| crystal | space group | system | theory | remark | result |
|---|---|---|---|---|---|
| Pb₂SnSTe₂ | P3m1, trigonal | (112̄0) face, 4.4 Å film | HSE06 | - | average nearest-neighbor distance 2.839 Å; separation of the film's two opposite outermost atomic planes 2.248 Å; smallest interatomic separation 2.640 Å |
| Mn₂Ga₂Si | P3̄m1, trigonal | (0001) face, 5.0 Å film | HSE06 | - | computed bandgap 0.00 eV |
| Sr₅Bi₂O₂ | P4/mmm, tetragonal | chlorine incorporated on the oxygen sublattice, 1 in 8 | PBEsol | - | substitutional energy 1.91 eV |
| MoPd₁₂ | Im3̄, cubic | (001) face, 11.0 Å film | r2SCAN | - | DOS near EF (about ±0.2 eV) 0.968 states/eV per atom |
| FePtPdNi | R3m, rhombohedral | - | EAM (force field) | - | elastic stiffness coefficient c44 47.92 GPa; νH 0.364; vL (polycrystal) 4.371 km s⁻¹; speed of sound (shear waves, polycrystal) 2.022 km s⁻¹; Debye temperature from elastic constants 289.0 K |
| MoSi2O6 | C2/c | neutral Cu interstitial, 36-atom cell, from the pure elements | r2SCAN | - | E_f 0.94 eV |
| PtAs | P3̄m1, trigonal | - | TM | - | DOS near EF (about ±0.4 eV) 0.400 states/eV per atom |
| Sr₂GeO₄ | Fddd, orthorhombic | (010) face, 5.2 Å film | rigid-ion Morse (force field) | - | surface energy γ 0.61 J/m^2 |
| BeCd₃Te₃Se | R3m, rhombohedral | - | PET-MAD-S 1.6 (machine-learned potential) | - | speed of sound (shear waves, polycrystal) 1.820 km s⁻¹; Debye temperature from elastic constants 195.3 K |
| Y₂HfP₃ | P3̄m1, trigonal | neutral helium at an interstitial site, 24-atom cell, from the pure elements | HSE06 | doubtful: it includes the strain energy of another functional's geometry | E_f 2.28 eV |
| Mg₆Sb₂N | Fm3̄m, cubic | - | PET-MAD-S 1.6 (machine-learned potential) | - | E_form -0.49 eV/atom |
| Y₂Co₂Ga | Cmmm, orthorhombic | (100) face, 5.6 Å film | MACE-MPA-0 (machine-learned potential) | - | surface energy γ 1.39 J/m^2 |
| Cu₁₃Zn₃ | P6̄m2, hexagonal | - | rev-vdW-DF2 | - | DOS near EF (about ±0.4 eV) 0.275 states/eV per atom |
| HfWO₄ | I4₁md, tetragonal | - | r2SCAN+D3(BJ)-ATM | - | volume per atom 11.8 Å^3/atom |
| HfSn2SiO8 | Immm | neutral O vacancy (next to 1 Si and 2 Sn), 24-atom cell, from the pure elements | HSE06 | - | E_f 3.68 eV |
| LiCNS | Pnma, orthorhombic | (010) face, 5.4 Å film | vdW-DF3-opt2 | doubtful: the cells may differ in a second way, such as a distortion that only some of them made, so their differences needn't come from the stated change | ionization energy 6.63 eV |